Calculated properties

We ran transition-state theory on r²SCAN+rVV10 with PBEsol's prefactor on a single Pt adatom on the Pt(110) surface (remark: this method missed its lab check on barriers; the slab's magnetism may be an artefact) and found that its rate per path of hopping in the second easiest direction (25 °C) is 5.7e-17 s⁻¹, its rate per path of hopping in the second easiest direction (100 °C) is 3.2e-11 s⁻¹, its rate per path of hopping in the second easiest direction (250 °C) is 0.00011 s⁻¹ and its rate per path of hopping in the second easiest direction (400 °C) is 0.49 s⁻¹.

We ran transition-state theory on RPBE with r²SCAN+rVV10's prefactor on a single adatom of Cu on the Mo(110) substrate capped with one pseudomorphic Ru layer (remark: not checked against measurements; the added element's arrangement is assumed; the prefactor is assumed, and may be tenfold off) and found that its rate per path of hopping in the second easiest direction (25 °C) is 110000 s⁻¹, its rate per path of hopping in the second easiest direction (100 °C) is 3.6e+06 s⁻¹, its rate per path of hopping in the second easiest direction (250 °C) is 1.9e+08 s⁻¹ and its rate per path of hopping in the second easiest direction (400 °C) is 1.8e+09 s⁻¹.

When an adsorbed Cu monomer on clean NiSi(010) (Miller indices referred to the Pnma cell with shortest edge b) is calculated with transition-state theory on RPBE with r²SCAN+rVV10's prefactor (remark: the same calculation in r2SCAN+rVV10 missed its lab check on barriers; the adatom is metastable, as it's lower once it enters or rearranges the surface; the thin slab distorts; the surface is metastable, as it has a lower form), the rate per path of hopping in the second easiest direction (25 °C) is 1.4e-06 s⁻¹, the rate per path of hopping in the second easiest direction (100 °C) is 0.0076 s⁻¹, the rate per path of hopping in the second easiest direction (250 °C) is 130 s⁻¹ and the rate per path of hopping in the second easiest direction (400 °C) is 30000 s⁻¹.

We ran transition-state theory on rev-vdW-DF2 on a single Cl atom adsorbed on the pristine β-Mo2N(001) surface (remark: the same calculation in r2SCAN+rVV10 missed its lab check on barriers) and found that its rate per path of hopping in the second easiest direction (25 °C) is 1.9e+07 s⁻¹, its rate per path of hopping in the second easiest direction (100 °C) is 1.9e+08 s⁻¹, its rate per path of hopping in the second easiest direction (250 °C) is 2.6e+09 s⁻¹ and its rate per path of hopping in the second easiest direction (400 °C) is 1.1e+10 s⁻¹.

When a single Mo adatom on Cu(110) is calculated with transition-state theory on PBEsol with r²SCAN+rVV10's prefactor (remark: the same calculation in r2SCAN+rVV10 missed its lab check on barriers; the adatom is metastable, as it's lower once it enters or rearranges the surface; functionals disagree on its spin), the rate per path of hopping in the second easiest direction (25 °C) is 3.6e-16 s⁻¹, the rate per path of hopping in the second easiest direction (100 °C) is 1.5e-10 s⁻¹, the rate per path of hopping in the second easiest direction (250 °C) is 0.00039 s⁻¹ and the rate per path of hopping in the second easiest direction (400 °C) is 1.4 s⁻¹.

When a F adatom on W(110) is calculated with transition-state theory on PBEsol with r²SCAN+rVV10's prefactor (remark: the same calculation in r2SCAN+rVV10 missed its lab check on barriers), the rate per path of hopping in the second easiest direction (25 °C) is 1.3e+10 s⁻¹, the rate per path of hopping in the second easiest direction (100 °C) is 4.4e+10 s⁻¹ and the rate per path of hopping in the second easiest direction (250 °C) is 1.7e+11 s⁻¹.

When a Rh adatom on Ru(10-10) is calculated with transition-state theory on r²SCAN+rVV10 with PBEsol's prefactor (remark: this method missed its lab check on barriers; the slab's magnetism may be an artefact), the rate per path of hopping in the second easiest direction (25 °C) is 1.2e-11 s⁻¹, the rate per path of hopping in the second easiest direction (100 °C) is 5.4e-07 s⁻¹, the rate per path of hopping in the second easiest direction (250 °C) is 0.11 s⁻¹ and the rate per path of hopping in the second easiest direction (400 °C) is 100 s⁻¹.

We ran transition-state theory on rev-vdW-DF2 with r²SCAN+rVV10's prefactor on a single Zn adatom on clean GaN(10-10) (remark: the same calculation in r2SCAN+rVV10 missed its lab check on barriers) and found that its rate per path of hopping in the second easiest direction (25 °C) is 54 s⁻¹, its rate per path of hopping in the second easiest direction (100 °C) is 13000 s⁻¹, its rate per path of hopping in the second easiest direction (250 °C) is 6.4e+06 s⁻¹ and its rate per path of hopping in the second easiest direction (400 °C) is 2e+08 s⁻¹.

When a single Cu adatom on clean GaAs(110) is calculated with transition-state theory on PBEsol with r²SCAN+rVV10's prefactor (remark: the same calculation in r2SCAN+rVV10 missed its lab check on barriers; the adatom is metastable, as it's lower once it enters or rearranges the surface), the rate per path of hopping in the second easiest direction (25 °C) is 0.00026 s⁻¹, the rate per path of hopping in the second easiest direction (100 °C) is 0.38 s⁻¹, the rate per path of hopping in the second easiest direction (250 °C) is 1600 s⁻¹ and the rate per path of hopping in the second easiest direction (400 °C) is 160000 s⁻¹.

When a single Co adatom on clean AlN(10-10) is calculated with transition-state theory on rev-vdW-DF2 with r²SCAN+rVV10's prefactor (remark: the same calculation in r2SCAN+rVV10 missed its lab check on barriers; assumes that the spin changes freely along the path; functionals disagree on its spin), the rate per path of hopping in the second easiest direction (25 °C) is 2.5e-12 s⁻¹, the rate per path of hopping in the second easiest direction (100 °C) is 2e-07 s⁻¹, the rate per path of hopping in the second easiest direction (250 °C) is 0.072 s⁻¹ and the rate per path of hopping in the second easiest direction (400 °C) is 89 s⁻¹.

We ran transition-state theory on r²SCAN+rVV10 on a single Co adatom on bare α-quartz SiO2(0001), closed by siloxane bridges (remark: this method missed its lab check on barriers; a lower route may have been missed; the saddle is unconfirmed) and found that its rate per path of hopping in the second easiest direction (25 °C) is 9.3e+09 s⁻¹, its rate per path of hopping in the second easiest direction (100 °C) is 3.1e+10 s⁻¹ and its rate per path of hopping in the second easiest direction (250 °C) is 1.2e+11 s⁻¹.

We ran transition-state theory on PBEsol with r²SCAN+rVV10's prefactor on a single Ir adatom on Ir(110)-(1×2), with missing rows (remark: the same calculation in r2SCAN+rVV10 missed its lab check on barriers) and found that its rate per path of hopping in the second easiest direction (25 °C) is 1e-15 s⁻¹, its rate per path of hopping in the second easiest direction (100 °C) is 2.9e-10 s⁻¹, its rate per path of hopping in the second easiest direction (250 °C) is 0.00049 s⁻¹ and its rate per path of hopping in the second easiest direction (400 °C) is 1.4 s⁻¹.